Formula  Symmetry  Method  Result
As2 Ga3 N1  Cmc2₁  r²SCAN  density 5.681 g/cm³; mean distance to the nearest neighbour 2.136 Å; lattice constant a 11.20 Å; lattice constant b 6.410 Å; lattice constant c 6.075 Å; mean distance from N to its 4 nearest neighbours 1.996 Å
Ag1 Ba4 Li3 Pd4 Zn4  R3m  r²SCAN  density 5.764 g/cm³; mean distance to the nearest neighbour 2.740 Å; lattice constant a 9.009 Å; lattice constant c 16.79 Å; mean distance from Ag to its 6 nearest neighbours 2.758 Å; mean distance from Li to its 6 nearest neighbours 2.675 Å
Hf1 In1 N4 Zr4  Cm  r²SCAN  density 8.095 g/cm³; mean distance to the nearest neighbour 2.255 Å; lattice constant a 13.85 Å; lattice constant b 3.285 Å; lattice constant c 6.625 Å; β of the conventional cell 103.6 °
Ba2SrIn2AsP3  Cm  HSE  density 4.888 g/cm³; mean distance to the nearest neighbour 2.789 Å; lattice constant a 16.46 Å; lattice constant b 4.265 Å; lattice constant c 7.775 Å; β of the conventional cell 109.0 °
Hf3 S2 Se1 Ta1 Te5  Pm  r²SCAN+D3(BJ)  density 7.588 g/cm³; mean distance to the nearest neighbour 2.667 Å; lattice constant a 9.129 Å; lattice constant b 3.762 Å; lattice constant c 9.543 Å; β of the conventional cell 90.99 °
Ag3 Au1 La4 Si4  Imm2  r²SCAN  density 6.973 g/cm³; mean distance to the nearest neighbour 2.800 Å; lattice constant a 4.449 Å; lattice constant b 16.52 Å; lattice constant c 7.704 Å; mean distance from Au to its 3 nearest neighbours 2.556 Å
Sr3Mg2As4  C2/m  r²SCAN  density 4.238 g/cm³; mean distance to the nearest neighbour 2.790 Å; lattice constant a 16.38 Å; lattice constant b 4.435 Å; lattice constant c 7.109 Å; β of the conventional cell 112.0 °
S1 Se1 Si4  P1̄  r²SCAN+rVV10  density 2.804 g/cm³; mean distance to the nearest neighbour 2.241 Å; lattice constant a 5.255 Å; lattice constant b 5.263 Å; lattice constant c 9.805 Å; mean distance from Se to its 2 nearest neighbours 2.327 Å